Q: What does r2SCAN meta-GGA give for an O atom (bonded to 2 In, 1 Ga and 1 Zn; 2.90 Å from the defect) at interstitial H (charge +1; as a hydroxyl; nearest metals Zn at 2.3 Å, Zn at 2.3 Å, Zn at 2.6 Å, Zn at 2.6 Å and In at 2.8 Å) in amorphous InGaZnO4 (remark: such values missed their lab check; a learned potential made the glass)?
A: The ¹⁷O NMR quadrupolar coupling parameter C_Q is -2.12 MHz and the asymmetry parameter of the nuclear quadrupole interaction is 0.24.

Q: What does LAK on r2SCAN geometries give for an O atom (bonded to 3 Ga at 1.80 to 1.93 Å) in non-crystalline In–Ga–Zn oxide with [In]:[Ga]:[Zn] = 1:3:2 (defect-free quenched configuration #7) (remark: such values missed their lab check; a learned potential made the glass)?
A: The ¹⁷O NMR quadrupolar coupling parameter C_Q is 4.64 MHz.

Q: What does HSE06 on r2SCAN geometries give for an O atom (bonded to 3 Ga; 2.63 Å from the defect) at an O vacancy holding two H (charge 0; as two H on metals; the missing O was bonded to 1 In and 2 Ga; nearest metals Ga at 1.8 Å, In at 2.1 Å, Ga at 2.5 Å, Zn at 3.3 Å and Ga at 3.4 Å) in amorphous In-Ga-Zn oxide (In:Ga:Zn = 2:3:1) (remark: such values missed their lab check; a learned potential made the glass)?
A: The ¹⁷O NMR quadrupolar coupling parameter C_Q is 4.49 MHz.

Q: What does r2SCAN meta-GGA give for an O atom (bonded to 2 In and 2 Zn; 2.83 Å from the defect) at an O vacancy holding two H (charge 0; as two H on metals; the missing O was bonded to 2 In and 1 Zn; nearest metals Zn at 1.9 Å, In at 2.0 Å, In at 2.1 Å, In at 3.1 Å and In at 3.4 Å) in indium zinc oxide (amorphous, 1 In per 1 Zn) (remark: such values missed their lab check; a learned potential made the glass; includes a lasting rearrangement of the glass)?
A: The ¹⁷O NMR quadrupolar coupling parameter C_Q is 2.63 MHz and the asymmetry parameter of the nuclear quadrupole interaction is 0.53.

Q: What does LAK on r2SCAN geometries give for an O atom (neighbours In at 2.09 Å (which has 5 O), In at 2.16 Å (6 O), Zn at 2.33 Å (5 O), In at 2.38 Å (6 O); 2.59 Å from the defect) at interstitial H (charge -1; as H on metal; nearest metals Ga at 1.6 Å, Zn at 2.4 Å, In at 2.7 Å, In at 3.3 Å and In at 3.3 Å) in non-crystalline In–Ga–Zn oxide with [In]:[Ga]:[Zn] = 2:1:1 (remark: such values missed their lab check; a learned potential made the glass; usually not the lowest form at this charge)?
A: The ¹⁷O NMR quadrupolar coupling parameter C_Q is 3.39 MHz and the asymmetry parameter of the nuclear quadrupole interaction is 0.58.

Q: What does LAK on r2SCAN geometries give for an O atom (bonded to 1 In and 2 Ga; 2.74 Å from the defect) at an O vacancy (charge 0; the missing O was bonded to 2 In, 1 Ga and 1 Zn; nearest metals In at 1.5 Å, In at 1.7 Å, Ga at 2.3 Å, Zn at 2.9 Å and Ga at 3.4 Å) in non-crystalline In–Ga–Zn oxide with [In]:[Ga]:[Zn] = 3:1:2 (remark: such values missed their lab check; a learned potential made the glass; includes a lasting rearrangement of the glass)?
A: The ¹⁷O NMR quadrupolar coupling parameter C_Q is 5.24 MHz.

Task: estimate the HSE06 on r2SCAN geometries result for an O atom (bonded to 3 In; 3.71 Å from the defect) at interstitial H (charge -1; as a hydroxyl; nearest metals In at 2.4 Å, In at 2.6 Å, In at 2.6 Å, In at 2.9 Å and In at 3.0 Å) in indium zinc oxide (amorphous, 5 In per 1 Zn) (remark: such values missed their lab check; a learned potential made the glass; it may ionize in a larger cell; metals trap two of the electrons, and in HSE06 such forms are almost never as stable as charge +1; includes a lasting rearrangement of the glass).
Answer: ¹⁷O NMR quadrupolar coupling parameter C_Q 5.74 MHz

Q: What does LAK on r2SCAN geometries give for an O atom (bonded to 4 Ga; to 3 Ga without the defect; 3.98 Å from the defect) at an O vacancy (charge +2; the missing O was bonded to 3 Ga; nearest metals Ga at 2.0 Å, Ga at 2.1 Å, Ga at 2.7 Å, Ga at 3.0 Å and Ga at 3.0 Å) in amorphous-phase Ga2O3 (remark: such values missed their lab check; a learned potential made the glass)?
A: The ¹⁷O NMR quadrupolar coupling parameter C_Q is 3.10 MHz.

Task: estimate the HSE06 on r2SCAN geometries result for an O atom (bonded to 1 Ga and 3 Zn; 2.00 Å from the defect) at interstitial H (charge -1; as a hydroxyl; nearest metals Zn at 2.3 Å, Zn at 2.4 Å, Ga at 2.4 Å, Zn at 2.7 Å and Zn at 2.9 Å) in non-crystalline In–Ga–Zn oxide with [In]:[Ga]:[Zn] = 1:3:6 (remark: such values missed their lab check; a learned potential made the glass; metals trap two of the electrons, and in HSE06 such forms are almost never as stable as charge +1).
Answer: ¹⁷O NMR quadrupolar coupling parameter C_Q 2.41 MHz

Task: estimate the r2SCAN meta-GGA result for an O atom (bonded to 3 In at 2.12 to 2.21 Å) in amorphous In-Ga-Zn oxide (In:Ga:Zn = 4:2:3) (defect-free, quenched sample 5) (remark: such values missed their lab check; a learned potential made the glass).
Answer: ¹⁷O NMR quadrupolar coupling parameter C_Q 3.81 MHz and asymmetry parameter of the nuclear quadrupole interaction 0.78

Task: estimate the LAK on r2SCAN geometries result for an O atom (bonded to 2 In and 2 Zn; to 2 In and 1 Zn without the defect; 3.82 Å from the defect) at interstitial H (charge -1; as a hydroxyl; nearest metals Zn at 2.5 Å, In at 2.8 Å, In at 2.8 Å, Ga at 3.0 Å and Ga at 3.1 Å) in non-crystalline In–Ga–Zn oxide with [In]:[Ga]:[Zn] = 4:1:1 (remark: such values missed their lab check; a learned potential made the glass; it may ionize in a larger cell; metals trap two of the electrons, and in HSE06 such forms are almost never as stable as charge +1).
Answer: ¹⁷O NMR quadrupolar coupling parameter C_Q 1.55 MHz

Task: estimate the LAK on r2SCAN geometries result for an O atom (bonded to 4 In; 3.80 Å from the defect) at interstitial H (charge -1; as a hydroxyl; nearest metals In at 2.5 Å, In at 2.8 Å, In at 2.8 Å, In at 3.1 Å and In at 3.4 Å) in amorphous In-Zn oxide (In:Zn = 2:1) (remark: such values missed their lab check; a learned potential made the glass; metals trap two of the electrons, and in HSE06 such forms are almost never as stable as charge +1; includes a lasting rearrangement of the glass).
Answer: ¹⁷O NMR quadrupolar coupling parameter C_Q 1.77 MHz

Q: What does LAK on r2SCAN geometries give for an O atom (bonded to 4 Zn; 2.98 Å from the defect) at interstitial H (charge +1; as a hydroxyl; nearest metals Zn at 2.5 Å, Zn at 2.5 Å, Zn at 2.6 Å, Zn at 2.7 Å and Zn at 2.8 Å) in amorphous In-Zn oxide (In:Zn = 1:5) (remark: such values missed their lab check; a learned potential made the glass; includes a lasting rearrangement of the glass; the sign means little, as η is near 1)?
A: The ¹⁷O NMR quadrupolar coupling parameter C_Q is 1.78 MHz.

Q: What does LAK on r2SCAN geometries give for an O atom (bonded to 4 In; 3.05 Å from the defect) at an O vacancy holding one H (charge +1; as H on metal; the missing O was bonded to 3 In; nearest metals In at 2.0 Å, In at 2.3 Å, In at 2.4 Å, In at 3.1 Å and In at 3.6 Å) in non-crystalline In–Ga–Zn oxide with [In]:[Ga]:[Zn] = 10:1:1 (remark: such values missed their lab check; a learned potential made the glass)?
A: The ¹⁷O NMR quadrupolar coupling parameter C_Q is 1.43 MHz.

Task: estimate the LAK on r2SCAN geometries result for an O atom (bonded to 3 In and 1 Ga; 2.64 Å from the defect) at an O vacancy (charge +2; the missing O was bonded to 1 In and 2 Ga; nearest metals Ga at 2.1 Å, In at 2.3 Å, Ga at 2.8 Å, In at 3.4 Å and Ga at 3.4 Å) in indium gallium oxide (amorphous, 3 In per 1 Ga) (remark: such values missed their lab check; a learned potential made the glass; includes a lasting rearrangement of the glass).
Answer: ¹⁷O NMR quadrupolar coupling parameter C_Q 2.71 MHz

Task: estimate the r2SCAN meta-GGA result for an O atom (bonded to 2 Ga and 1 Zn; 2.79 Å from the defect) at interstitial H (charge +1; as a hydroxyl; nearest metals Ga at 2.5 Å, Zn at 2.6 Å, Ga at 2.8 Å, Ga at 3.4 Å and Zn at 3.5 Å) in gallium zinc oxide (amorphous, 5 Ga per 1 Zn) (remark: such values missed their lab check; a learned potential made the glass; includes a lasting rearrangement of the glass).
Answer: ¹⁷O NMR quadrupolar coupling parameter C_Q 5.98 MHz and asymmetry parameter of the nuclear quadrupole interaction 0.71